Simulation summary

GFN1-xTB (tight binding) gives In5GaAlN7 [R3m] (+2.4% biaxial strain in the (0001) plane, other dimensions held) a strain energy Es of 10.08 meV atom⁻¹ and an average in-plane stress (tensile positive) of 4.003 GPa.

DFT-PBE predicts that Sr₂OI₂ [Ibam] (+0.5% biaxial strain parallel to (100)) has a strain energy Es of 0.185 meV atom⁻¹ and an average in-plane stress (tensile positive) of 0.169 GPa.

PET-MAD-S 1.6 (machine-learned potential) gives Al4Zr2C5 [R-3m] (-0.75% biaxial strain in the (0001) plane) a strain energy Es of 1.944 meV atom⁻¹ and an average in-plane stress (tensile positive) of -3.492 GPa.

DFT (LDA) gives GeSiO₄ [Cmmm] (-1.5% biaxial strain parallel to (001)) a strain energy Es of 6.124 meV atom⁻¹ and an average in-plane stress (tensile positive) of -8.025 GPa.

PET-MAD-S 1.6 (machine-learned potential) predicts that HfZrTi2W8 [P3m1] (+2.4% biaxial strain in the (0001) plane, other dimensions held) has a strain energy Es of 27.20 meV atom⁻¹ and an average in-plane stress (tensile positive) of 9.786 GPa.

SevenNet-l3i5+D3(BJ) (machine-learned potential) gives sodium lithium sulfide (Na₃LiS₄) [P-3m1] (-1.2% biaxial strain parallel to (0001)) a strain energy Es of 1.356 meV atom⁻¹ and an average in-plane stress (tensile positive) of -0.963 GPa.

rSCAN predicts that Mo₂S₃Se [P3m1] (-3% uniaxial deformation along [1-100]) (remark: doubtful: it includes the strain energy of another functional's geometry) has a strain energy Es of 19.43 meV atom⁻¹.

PET-MAD-S 1.6 (machine-learned potential) predicts that breithauptite (nickel antimonide) [P6₃/mmc] (+2% biaxial strain parallel to (0001)) has a strain energy Es of 7.165 meV atom⁻¹ and an average in-plane stress (tensile positive) of 3.404 GPa.

Stillinger-Weber (force field) predicts that a nanosheet of Mo₂SeTe₃ (uniaxially strained in-plane by -0.5%, normal to a shortest lattice vector) has a strain energy Es of 0.235 meV atom⁻¹ and a 2D uniaxial stress σ (positive in tension) of -0.424 N/m.

rev-vdW-DF2 gives Sc₂Ge₂Te₅ [P-3m1] (-1.2% biaxial strain parallel to (0001)) a strain energy Es of 2.288 meV atom⁻¹ and an average in-plane stress (tensile positive) of -1.047 GPa.

DFT (LDA) predicts that a nanosheet of Bi₃Sb₃SeS₂Te₆ (+1.6% in-plane biaxial strain) has a strain energy Es of 3.722 meV atom⁻¹ and an average in-plane stress σ2D (+ tensile, − compressive) of 1.235 N/m.

DFT-PBEsol gives RuWO5 [Amm2] (+1.5% biaxial strain in the (100) plane) (remark: doubtful) a strain energy Es of 9.078 meV atom⁻¹.

GFN1-xTB (tight binding) gives WMoS3Se [P3m1] (-3.6% uniaxial strain along [0001]) a strain energy Es of 7.286 meV atom⁻¹ and a uniaxial normal stress (compression negative) of -4.035 GPa.

PET-MAD-S 1.6 (machine-learned potential) predicts that niobium molybdenum nitride (NbMoN₂) [P-3m1] (+1.2% biaxial strain parallel to (10-10)) has a strain energy Es of 5.363 meV atom⁻¹ and an average in-plane stress (tensile positive) of 7.035 GPa.

GFN1-xTB (tight binding) gives rock-salt AgCl [Fm-3m] (+1% biaxial strain in the (001) plane) a strain energy Es of 1.449 meV atom⁻¹ and an average in-plane stress (tensile positive) of 1.034 GPa.

PET-OMat-S+D3(BJ) (machine-learned potential) predicts that Mg₂SnSiN₄ [I-4] (+3% biaxial strain parallel to (001)) has a strain energy Es of 7.898 meV atom⁻¹ and an average in-plane stress (tensile positive) of 3.526 GPa.

MACE-MPA-0 (machine-learned potential) gives OsSe2 [Pa-3] (-2.4% biaxial strain in the (001) plane) a strain energy Es of 29.87 meV atom⁻¹ and an average in-plane stress (tensile positive) of -11.61 GPa.

SevenNet-0 (machine-learned potential) gives intermetallic Au₃Pd₂Cu₂Al₂ [P3m1] (+0.75% uniaxial deformation along [0001]) a strain energy Es of 0.220 meV atom⁻¹ and a uniaxial normal stress (compression negative) of 0.617 GPa.

DFT-r2SCAN predicts that hexagonal WSi2 [P6222] (+2% biaxial strain in the (11-20) plane, other dimensions held) has a strain energy Es of 18.84 meV atom⁻¹ and an average in-plane stress (tensile positive) of 10.80 GPa.

PET-MAD-S 1.6 (machine-learned potential) gives intermetallic Hf₅Ga₃ [P6₃/mcm] (+2.4% biaxial strain parallel to (0001)) a strain energy Es of 17.11 meV atom⁻¹ and an average in-plane stress (tensile positive) of 5.559 GPa.

DFT-PBEsol gives HfZrO4 [P-4m2] (+6.75% shear strain between [001] and [110]) a strain energy Es of 4.973 meV atom⁻¹ and a shearing stress of 2.210 GPa.

Tersoff (force field) predicts that Ge₃Si₅ [P3m1] (shear strain of +1.12% between the [1-100] and [0001] directions) has a strain energy Es of 0.408 meV atom⁻¹ and a shearing stress of 0.556 GPa.

DFT-r2SCAN predicts that tetragonal tungsten trioxide [P4/nmm] (+1.6% biaxial strain parallel to (001)) has a strain energy Es of 10.38 meV atom⁻¹ and an average in-plane stress (tensile positive) of 7.717 GPa.

PET-MAD-S 1.6 (machine-learned potential) predicts that gallium aluminum nitride (GaAl₂N₃) [Cm] (uniaxial [100] strain of +3%, laterally clamped) has a strain energy Es of 10.51 meV atom⁻¹ and a uniaxial normal stress (compression negative) of 10.17 GPa.

MACE-MPA-0 (machine-learned potential) predicts that intermetallic KRbAu₂ [Fm-3m] (-2.4% biaxial strain parallel to (001)) has a strain energy Es of 3.049 meV atom⁻¹ and an average in-plane stress (tensile positive) of -0.607 GPa.

PET-OMat-S (machine-learned potential) gives luzonite-type In₃GaAs₄ [P-43m] (+3% biaxial strain parallel to (001)) a strain energy Es of 11.04 meV atom⁻¹ and an average in-plane stress (tensile positive) of 2.043 GPa.

PET-OMat-S (machine-learned potential) gives IGZO [R3m] (shear strain of +2.25% between the [0001] and [1-100] directions) a strain energy Es of 1.162 meV atom⁻¹ and a shearing stress of 1.348 GPa.

PBE+SOC predicts that Sn3PbSe2Te2 [I4/mmm] (-3% biaxial strain in the (001) plane) has a strain energy Es of 23.99 meV atom⁻¹ and an average in-plane stress (tensile positive) of -4.503 GPa.

PET-MAD-S 1.6 (machine-learned potential) gives TiTaNb2Co4 [Amm2] (+1.6% uniaxial strain along [001]) a strain energy Es of 1.884 meV atom⁻¹ and a uniaxial normal stress (compression negative) of 2.675 GPa.

PBE+D3(BJ) gives WCrS₂Se₂ [P3m1] (-2% biaxial strain parallel to (0001)) a strain energy Es of 12.14 meV atom⁻¹ and an average in-plane stress (tensile positive) of -5.455 GPa.

PBE+D3(BJ) gives tungsten molybdenum selenide (WMoSe₄) [P-6m2] (+0.75% biaxial strain parallel to (0001)) a strain energy Es of 1.371 meV atom⁻¹ and an average in-plane stress (tensile positive) of 1.661 GPa.

PW91 gives magnesium germanium nitride [P3m1] (uniaxial [0001] strain of +1.6%, laterally clamped) a strain energy Es of 2.612 meV atom⁻¹ and a uniaxial normal stress (compression negative) of 3.994 GPa.